Computed values

We ran r2SCAN+rVV10 on Pnma LaAsTe(100) on Fm-3m CaS(100), fit 2 and found that its work of separation is 0.643 J/m², its shortest distance across is 2.79 Å and its interface dipole is -0.332 eV.
We ran r2SCAN+rVV10 on Fm-3m Cu(100) on Cmmm Ta5B6(010) and found that its shortest distance across is 2.01 Å.
We ran r2SCAN+rVV10 on Fd-3m La2Sn2O7(100) on I41/a BaWO4(001) and found that its work of separation is 1.05 J/m², its shortest distance across is 2.21 Å and its interface dipole is -0.231 eV.
When a Nb3Si2 (100) (P4/mbm)/niobium nitride (100) (Fm-3m) stack is calculated with r2SCAN+rVV10, the work of separation is 2.90 J/m², the shortest distance across is 2.13 Å and the contact potential is 0.523 eV.
We ran r2SCAN+rVV10 with HSE06 band edges on the Rb2PtS2 (011) (Immm)/beryllium selenide (111)A (F-43m) heterojunction, coincidence cell 3 and found that its valence offset (film less substrate) is -0.733 eV and its conduction offset (film less substrate) is -1.66 eV.
When a platinum (100) (Fm-3m)/palladium (100) (Fm-3m) stack, coincidence cell 3 is calculated with r2SCAN+rVV10, the work of separation is 4.62 J/m², the shortest distance across is 2.75 Å and the contact potential is 0.674 eV.
When Ag(001) on Y2O3(110) (bixbyite structure) is calculated with r2SCAN+rVV10 (remark: this method failed a lab check: a work of adhesion's change between two substrates), the work of separation is 0.910 J/m², the work of adhesion (at most twice the metal's surface energy) is 0.909 J/m² and the contact angle is 107 degrees.
We ran r2SCAN+rVV10 with HSE06 band edges on the InSiTe3 (0001) (P-31m)/CaZn2P2 (0001) (P-3m1) heterojunction and found that its valence offset (film less substrate) is -0.677 eV and its conduction offset (film less substrate) is -1.30 eV.
We ran r2SCAN+rVV10 on a niobium (110) (Im-3m)/silver tetrafluoroaurate (100) (I4/mcm) stack and found that its shortest distance across is 2.05 Å and its interface dipole is -1.47 eV.
We ran r2SCAN+rVV10 with HSE06 band edges on Fm-3m Ag(111) on I-42m Ag2BaGeS4(100) (remark: this method failed a lab check: a barrier's change between two metals on one substrate) and found that its electron barrier is 1.05 eV and its hole barrier is 0.577 eV.
When a gallium arsenide (110) (F-43m)/bismuth sulfide (100) (Pnma) stack is calculated with r2SCAN+rVV10, the work of separation is 0.443 J/m², the shortest distance across is 2.48 Å and the interface dipole is 0.575 eV.
We ran r2SCAN+rVV10 on a calcium iodide (0001) (P-3m1)/magnesium oxide (100) (Fm-3m) stack and found that its work of separation is 0.232 J/m², its shortest distance across is 3.43 Å and its interface dipole is 0.00706 eV.
When P4/mmm FePt(001) on F-43m AlAs(110) is calculated with r2SCAN+rVV10, the shortest distance across is 2.38 Å and the interface dipole is -0.0417 eV.
We ran r2SCAN+rVV10 on an aluminum (100) (Fm-3m)/hafnium oxide (100) (P4_2/nmc) stack, coincidence cell 4 and found that its shortest distance across is 1.86 Å and its interface dipole is 1.99 eV.
We ran r2SCAN+rVV10 on 1L-WSe2 supported on molybdenum disilicide (110) and found that its unrelaxed work of separation is 0.664 J/m², its spacing is 2.90 Å, its work function of the contact is 4.16 eV and its change of vacuum level on adding the sheet is -0.102 eV.
When Pm-3m Ni3Ge(111) on I-42d SiO2(101) is calculated with r2SCAN+rVV10, the shortest distance across is 1.92 Å.